Calculated properties

* Ca3Cu2O5 [Immm]: DFT (r2SCAN) E_f -2.25 eV/atom
* α-PbO2-type germanium dioxide, conduction electrons: r2SCAN + SOC peak relaxation-time-normalized power factor at 300 K 2.0 ×10¹⁰ W/(m K² s), peak relaxation-time-normalized power factor at 600 K 5.7 ×10¹⁰ W/(m K² s), peak relaxation-time-normalized power factor at 900 K 10 ×10¹⁰ W/(m K² s)
* Mg2GaCr3S8 [R-3m], at 600 K: DFT (r2SCAN) frequency at which the normalised accumulated lattice thermal conductivity for 100 nm crystallites reaches 50% 71 cm-1, frequency at which the normalised accumulated lattice thermal conductivity for 100 nm crystallites reaches 90% 212 cm-1
* InSiTe [R-3m], at 300 K: r2SCAN+rVV10 frequency at which the normalised accumulated lattice thermal conductivity for 100 nm crystallites reaches 50% 60 cm-1, frequency at which the normalised accumulated lattice thermal conductivity for 100 nm crystallites reaches 90% 205 cm-1
* nickel monophosphide [Pbca]: HSE06 + SOC intrinsic carrier concentration at 300 K 1.2e+21 per cm³, intrinsic carrier concentration at 600 K 1.3e+21 per cm³, intrinsic carrier concentration at 900 K 1.5e+21 per cm³
* La2GeI2 [P-3m1], at 300 K: r2SCAN+rVV10 third-order force as a percentage of the second-order force for classical thermal displacements 22, Γ_4ph as a percentage of Γ_total for heat-carrying phonons 10, percentage contribution of tunneling to thermal conductivity 2
* half-Heusler TmNiSb: DFT (r2SCAN) rate of change of the top mode's frequency with pressure 3.6 cm-1/GPa, −∂ln ν/∂ln V for the topmost phonon mode 2.09, minimum mode Grüneisen parameter for frequencies at or above 50 cm-1 1.7, bulk modulus (K) 104 GPa
* NiAs-type PtSb: DFT (r2SCAN) average frequency weighted by the Pt partial VDOS 88 cm-1, average frequency weighted by the Sb partial VDOS 124 cm-1